Calculated properties

According to vdW-DF, Al2CrHf3C2 (space group P3m1) (at the lattice parameters of Ti3CrAl2C2) has a DOS within ~0.2 eV of EF of 0.394 states/eV per atom.

According to TPSS, Zn4Li3Mn (space group P4/mmm) (at the lattice parameters of MnAg3Zn4) has a DOS within ~0.2 eV of EF of 0.398 states/eV per atom, a spin polarization near the Fermi level of -22.56 % and a largest local magnetic moment (spin contribution) of 2.946 Bohr magnetons.

At the DFT (LDA) level, CoCr3 (space group Pm-3n) shows a DOS within ~0.2 eV of EF of 1.836 states/eV per atom, a largest local magnetic moment (spin contribution) of 0.000 Bohr magnetons and a spin polarization near the Fermi level of -5.59 %.

According to HISS, Ni2Co2GeSi (space group P4mm) has a DOS within ~0.2 eV of EF of 0.301 states/eV per atom, a spin polarization near the Fermi level of 25.78 % and a largest local magnetic moment (spin contribution) of 1.955 Bohr magnetons.

According to optB88-vdW, Ga2LaSi2 (space group P-3m1) (at the lattice parameters of LaAl2Si2) has a DOS within ~0.2 eV of EF of 0.471 states/eV per atom.

At the optPBE-vdW level, Zr2NbTe3SSe2 (space group Cm) shows a DOS within ~0.2 eV of EF of 0.475 states/eV per atom.

At the r2SCAN+rVV10 level, TaZrHfSe6 (space group P3m1) (+1% isotropic strain within the (0001) plane) shows a DOS within ~0.2 eV of EF of 0.319 states/eV per atom.

According to DFT (PBEsol), Al4CuCo3 (space group P2/m) has a DOS within ~0.2 eV of EF of 0.555 states/eV per atom.

According to DFT (PBEsol), PdSc5Si4 (space group P4/mmm) (remark: doubtful: the cell's symmetry or starting geometry may have kept it from a lower structure) has a DOS within ~0.2 eV of EF of 1.008 states/eV per atom.

At the DFT (r2SCAN) level, GaFe4Pt4 (space group I4/mmm) shows a DOS within ~0.2 eV of EF of 0.629 states/eV per atom, a spin polarization near the Fermi level of -53.06 %, a modulus of rigidity (Hill average) of 59.78 GPa, a VRH Young's modulus of 163.1 GPa, an elastic tensor component C11 of 322.7 GPa and an elastic tensor component C12 of 121.7 GPa.

According to DFT (r2SCAN), Sn2LaBaO6 (space group P4/mmm) (remark: doubtful) has a DOS within ~0.2 eV of EF of 0.467 states/eV per atom.

At the DFT (r2SCAN) level, Pb2Ba3Si2 (space group Immm) (at the lattice parameters of Ba3Ge2Si2) shows a DOS within ~0.2 eV of EF of 0.572 states/eV per atom.